compound; space group; system; theory; disordering temperature by a learned potential's cluster expansion, scaled to DFT [K]; temperature of full disorder by a learned potential's cluster expansion, scaled to DFT [K]; share of antisites at 1000 K by a learned potential's cluster expansion, scaled to DFT [%]; ordering energy by a learned potential's cluster expansion, scaled to DFT [meV per atom]
MgTi(BO₃)₂; R3̄, #148; pair: Mg Ti; PET-MAD scaled to r2SCAN, in a cluster expansion on structures that the potential relaxed and DFT didn't; 3500; 3690; 0.0; 47
La4SnBi2; I-42d; pair: Bi Sn; PET-OMATPES scaled to r2SCAN+rVV10, in a cluster expansion on structures that the potential relaxed and DFT didn't; 90; 90; 66.7; 2